Within CCSD(T) with measured sublimation enthalpies, the reaction Rh(EtCp)(CO)2(g) + 37/2 O3(g) → Rh(s) + 7 CO2(g) + 2 CO(g) + 37/2 O2(g) + 9/2 H2O(g) is found to have a reaction enthalpy at 298 K of -67.58 eV.